Calculated properties

LAK on r2SCAN geometries run on amorphous In-Zn mixed oxide with a molar In-to-Zn ratio of 1:3, O atom (bonded to 1 In and 3 Zn at 1.98 to 2.12 Å), sample 7, generated by quenching, no defect introduced (remark: such values missed their lab check; a learned potential made the glass) finished: electric quadrupole coupling constant C_Q of the O-17 nucleus = 2.73 MHz
r2SCAN run on elemental ruthenium (space group P63/mmc), Cl-O complex (off-center substitutional Cl at the Ru site, interstitial O), 4.22 Å pair in a 96-site cell, first shells of 4 Ru for Cl and 4 Ru for O, 1 host atom common to both finished: change in relaxation volume upon pair formation = -2.3 Å³, max. displacement of a matrix atom = 0.65 Å, partial charge on chlorine from Bader analysis = -0.52 e, closest Cl-Ru contact = 2.32 Å, distance of the chlorine atom from its nominal lattice position = 0.51 Å, partial charge on oxygen from Bader analysis = -0.95 e
r2SCAN+rVV10//rev-vdW-DF2 run on CH2NC adsorbed on Al/Cu-terminated η2-CuAl(001) (axes b < c < a) (remark: the same calculation in rev-vdW-DF2 missed its lab check) finished: formation energy relative to CH4(g), NH3(g) and H2(g) = 3.63 eV
r2SCAN on r2SCAN+rVV10 geometries run on amorphous Si:H at 10 at.% H concentration (cell composition H12Si108), reaction Si-H + HCl → Si-Cl + H2 of one molecule with one Si-H bond, one 1.49 Å Si–H bond picked for a low transition state, attacked Si bonded to H at 1.49 Å and Si at 2.40, 2.44 and 2.47 Å, leaving H bonded to 1 Si (remark: barely checked against measurements; a learned potential made the glass; other bonds change too; probably about 0.2 eV too low, to judge by coupled cluster on molecules; the highest of 2 saddles; a higher saddle may lie on the way) finished: activation barrier ΔE‡ referenced to the molecule's most stable precursor state at the bond = 1.03 eV